Task: estimate the hybrid DFT (HSE06) result for the F(C)–C(Si) complex in 4H-silicon carbide (4H polytype, charge 0, spin 1/2, on the hexagonal site of Si and the quasi-cubic site of C, about Cs symmetry, nucleus: F with 1 Si at 1.62 Å, part of the defect, 2.4 Å from the atom with the most spin) (remark: in a test radical the isotropic part was over 25% off the all-electron value).
Answer: isotropic ¹⁹F hyperfine coupling constant 56.2 MHz and anisotropic hf coupling A_aniso of ¹⁹F (A∥ = A_iso + 2A_aniso) 14.0 MHz

Task: estimate the hybrid DFT (HSE06) result for the F(O)–F(O) complex in corundum (alumina) (charge -1, spin 1/2, about C1 symmetry, nucleus: F with 3 Al at 1.83 to 2.11 Å and 1 F at 2.06 Å, part of the defect, 3.01 Å from the atom with the most spin) (remark: this charge is never the stable one; in a test radical the isotropic part was over 25% off the all-electron value).
Answer: isotropic ¹⁹F hyperfine coupling constant -1.58 MHz and anisotropic hf coupling A_aniso of ¹⁹F (A∥ = A_iso + 2A_aniso) 0.93 MHz

Q: What does PBEsol on HSE06 geometries give for the F(O)–F(O) complex in HZO (HfZrO4) in Pc (polar orthorhombic phase, Hf and Zr in alternate (001) planes, charge +1, spin 1/2, on the O site with 1 Hf and 2 Zr at a mean 2.11 Å and the O site with 2 Hf and 1 Zr at a mean 2.11 Å, about C1 symmetry, nucleus: F with 2 Zr at 2.18 to 2.30 Å, 1 Hf at 2.23 Å and 1 O at 2.47 Å, part of the defect, 2.18 Å from the atom with the most spin) (remark: this charge is never the stable one; in a test radical the isotropic part was over 25% off the all-electron value)?
A: The isotropic ¹⁹F hyperfine coupling constant is -4.28 MHz and the anisotropic hf coupling A_aniso of ¹⁹F (A∥ = A_iso + 2A_aniso) is 9.46 MHz.